crystal	space group	case	functional	remark	result
beta′-AuZn	-	-	RPBE	not checked against measurements; the lattice has imaginary phonons at 295 K in one or more functionals	ρλ at constant λ 8.49 ×10⁻¹⁶ Ω m²
Au2 In1 Lu2	P4/mbm	r2SCAN lattice parameters and atomic positions	r²SCAN	-	ρ₀λ product along a (constant mean free path approximation) 26.0 ×10⁻¹⁶ Ω m²; (ρ₀λ)_c, constant mean free path 8.89 ×10⁻¹⁶ Ω m²; ρ0λ from the directionally averaged conductivity in the constant-mean-free-path approximation 15.8 ×10⁻¹⁶ Ω m²
Ba1 Cd1 Ge1	P6₃/mmc	r2SCAN lattice parameters and atomic positions	r²SCAN	its Fermi surface is small, so slight doping could change this greatly	ρ₀λ product along a (constant mean free path approximation) 167 ×10⁻¹⁶ Ω m²; (ρ₀λ)_c, constant mean free path 428 ×10⁻¹⁶ Ω m²; ρ0λ from the directionally averaged conductivity in the constant-mean-free-path approximation 209 ×10⁻¹⁶ Ω m²
Lu1 Os2 Si2	I4/mmm	-	PBEsol	not checked against measurements	ρ₀λ product along a (constant mean free path approximation) 12.5 ×10⁻¹⁶ Ω m²; (ρ₀λ)_c, constant mean free path 9.11 ×10⁻¹⁶ Ω m²; ρλ averaged over directions at constant λ 11.1 ×10⁻¹⁶ Ω m²
Cu4 Ge4 Lu3	Immm	r2SCAN-relaxed structure, a < b < c	r²SCAN with spin–orbit coupling	-	ρ₀λ product along a (constant mean free path approximation) 21.6 ×10⁻¹⁶ Ω m²; product of bulk resistivity and electron mean free path for current along b, with constant mean free path 31.2 ×10⁻¹⁶ Ω m²; (ρ₀λ)_c, constant mean free path 45.0 ×10⁻¹⁶ Ω m²; ρ0λ from the directionally averaged conductivity in the constant-mean-free-path approximation 29.9 ×10⁻¹⁶ Ω m²
CuAu-type LiBi	-	r2SCAN lattice parameters and atomic positions	HSE06	-	ρ₀λ product along a (constant mean free path approximation) 8.53 ×10⁻¹⁶ Ω m²; (ρ₀λ)_c, constant mean free path 16.9 ×10⁻¹⁶ Ω m²; ρ0λ from the directionally averaged conductivity in the constant-mean-free-path approximation 10.2 ×10⁻¹⁶ Ω m²
ordered ZrSb₀.₅P₀.₅	P6₃/mmc	r2SCAN lattice parameters and atomic positions	r²SCAN	-	ρ₀λ product along a (constant mean free path approximation) 34.8 ×10⁻¹⁶ Ω m²; (ρ₀λ)_c, constant mean free path 46.9 ×10⁻¹⁶ Ω m²; ρ0λ from the directionally averaged conductivity in the constant-mean-free-path approximation 38.0 ×10⁻¹⁶ Ω m²
Ga1 Y1 Zn1	P6₃/mmc	r2SCAN lattice parameters and atomic positions	PBEsol	-	ρ₀λ product along a (constant mean free path approximation) 16.8 ×10⁻¹⁶ Ω m²; (ρ₀λ)_c, constant mean free path 27.6 ×10⁻¹⁶ Ω m²; ρ0λ from the directionally averaged conductivity in the constant-mean-free-path approximation 19.3 ×10⁻¹⁶ Ω m²
LuAl	Pbcm	r2SCAN structure, axes c < a < b	LAK	-	ρ₀λ product along a (constant mean free path approximation) 31.9 ×10⁻¹⁶ Ω m²; product of bulk resistivity and electron mean free path for current along b, with constant mean free path 29.1 ×10⁻¹⁶ Ω m²; (ρ₀λ)_c, constant mean free path 16.2 ×10⁻¹⁶ Ω m²; ρ0λ from the directionally averaged conductivity in the constant-mean-free-path approximation 23.6 ×10⁻¹⁶ Ω m²
Nb4CoP	P4/mcc	r2SCAN structure	PBEsol	-	ρ₀λ product along a (constant mean free path approximation) 18.3 ×10⁻¹⁶ Ω m²; (ρ₀λ)_c, constant mean free path 14.7 ×10⁻¹⁶ Ω m²; ρ0λ from the directionally averaged conductivity in the constant-mean-free-path approximation 16.9 ×10⁻¹⁶ Ω m²
CaPdCd2	Pnma	r2SCAN structure, axes c < a < b	r²SCAN with spin–orbit coupling	-	ρ₀λ product along a (constant mean free path approximation) 17.1 ×10⁻¹⁶ Ω m²; product of bulk resistivity and electron mean free path for current along b, with constant mean free path 14.1 ×10⁻¹⁶ Ω m²; (ρ₀λ)_c, constant mean free path 19.6 ×10⁻¹⁶ Ω m²; ρ0λ from the directionally averaged conductivity in the constant-mean-free-path approximation 16.6 ×10⁻¹⁶ Ω m²
Ir1 Li1 Sn4	I4/mcm	r2SCAN lattice parameters and atomic positions	PBEsol	-	ρ₀λ product along a (constant mean free path approximation) 61.4 ×10⁻¹⁶ Ω m²; (ρ₀λ)_c, constant mean free path 20.5 ×10⁻¹⁶ Ω m²; ρ0λ from the directionally averaged conductivity in the constant-mean-free-path approximation 36.9 ×10⁻¹⁶ Ω m²
L12 YPd₃	Pm3̄m	r2SCAN lattice parameters and atomic positions	r²SCAN with spin–orbit coupling	-	ρλ at constant λ 16.6 ×10⁻¹⁶ Ω m²
Al4 Ba7 Ge9	Fmm2	r2SCAN cell and atomic positions, with b > a > c	r²SCAN	-	ρ₀λ product along a (constant mean free path approximation) 121 ×10⁻¹⁶ Ω m²; product of bulk resistivity and electron mean free path for current along b, with constant mean free path 108 ×10⁻¹⁶ Ω m²; (ρ₀λ)_c, constant mean free path 32.8 ×10⁻¹⁶ Ω m²; ρ0λ from the directionally averaged conductivity in the constant-mean-free-path approximation 62.5 ×10⁻¹⁶ Ω m²
Lu1 Ru1	Pm3̄m	-	PBEsol	not checked against measurements	ρλ at constant λ 6.54 ×10⁻¹⁶ Ω m²
D022 Al3Ti	I4/mmm	D022 structure	r²SCAN	not checked against measurements	ρ₀λ product along a (constant mean free path approximation) 14.0 ×10⁻¹⁶ Ω m²; (ρ₀λ)_c, constant mean free path 15.1 ×10⁻¹⁶ Ω m²; ρλ averaged over directions at constant λ 14.3 ×10⁻¹⁶ Ω m²